r²SCAN+rVV10 run on TaKCs2Te4 in No. 121 finished: occupation n_5p per Cs atom = 6.0, Cs 5p-band center vs. VBM (occupied states) = -8.26 eV, occupation n_3p per K atom = 6.0, K 3p-band center vs. VBM (occupied states) = -13.72 eV, occupation n_5d per Ta atom = 3.7, Ta 5d-band center vs. VBM (occupied states) = -1.73 eV
DFT-r2SCAN run on Ba2CuIr3O12 in C2/m finished: crystal density = 7.62 g cm⁻³
r²SCAN+rVV10 run on Al2HgBr8 in No. 12 finished: energy spacing of the two uppermost valence bands = 0.07 eV
DFT-r2SCAN run on SnPt6La2 in No. 12 finished: 5d-projected local density of states at the Fermi level per eV per lanthanum atom = 0.32, 4f-projected local density of states at the Fermi level per eV per lanthanum atom = 0.045, 5d-projected local density of states at the Fermi level per eV per platinum atom = 0.26, 5s-projected local density of states at the Fermi level per eV per tin atom = 0.11, 5p-projected local density of states at the Fermi level per eV per tin atom = 0.39